[r2SCANh] monoclinic AlNbO4 (C2/m): calculated band gap Eg = 4.95 eV
[DFT-r2SCAN] Cs2HgPdF6 (Fm-3m): magnetic moment = 0.00 μ_B/atom
[DFT-r2SCAN] Al2Si2O5F4 (Cm): crystal density = 2.86 g/cm³, E_compound − E_competing phases = 62 meV atom⁻¹, cohesion energy = 6.00 eV per atom
[DFT-r2SCAN] CePt5Sb (R-3m): formation energy per atom = -0.74 eV per atom
[r2SCAN+rVV10] CsMn3FeAs3 (Pmm2) (remark: the magnetic order is undecided): maximum atomic magnetic moment μ_max = 3.91 Bohr magnetons, saturation magnetisation μ_0M_s = 0.00 T, magnitude of the spin polarization at the Fermi level = 0.0 %, energy of the lowest non-ferromagnetic order relative to the ferromagnetic state = -310 meV per magnetic atom
[HSE06+D3] BaHgSiTe4 (I-4): calculated min. direct gap = 0.64 eV, crystal density = 6.26 g/cm³
[DFT-r2SCAN] Cs5Fe2P4 (C2): magnetic moment = 0.00 μ_B/atom
[DFT-r2SCAN] NaPrPtSn (F-43m): crystal density = 9.20 g/cm³, E_compound − E_competing phases = 83 meV atom⁻¹
[DFT-r2SCAN] Y2BiO2 (I4/mmm): crystal density = 6.89 g/cm³, E_compound − E_competing phases = -62 meV atom⁻¹, cohesion energy = 6.18 eV per atom, total density of states (TDOS) at EF = 0.12 per eV per atom
[DFT-r2SCAN] HfTa2Ir2B2 (Cmmm): calculated band gap Eg = 0.00 eV
[DFT-r2SCAN] PbFCl-type LaSeF: ion-clamped dielectric constant (r²SCAN) = 5.85
[r2SCAN+U] orthorhombic perovskite CaCoO3 (Pnma): formation energy per atom = -1.89 eV per atom
[DFT-HSE06] CsAuCl6 (R-3m): calculated min. direct gap = 1.75 eV
[r2SCAN+rVV10] LiSrAs (P63/mmc): formation energy per atom = -1.22 eV per atom
[r2SCAN+rVV10] CsCuMg2Se3 (P4_2/mmc): volume = 26.5 Å3/atom
[r2SCAN+rVV10] Sr2Cd2P2Te (R-3m): magnetic moment = 0.00 μ_B/atom